cotunnite-type strontium dihydride, -3.6% (001) biaxial strain, out-of-plane dimension fixed by RPBE => mean electron mass 0.60 m_e
Li2MnF6 (P42/mnm) by PBE => lattice constant a 4.657 Å, lattice constant c 8.926 Å, density 3.136 g/cm³, mean distance to the nearest neighbour 1.881 Å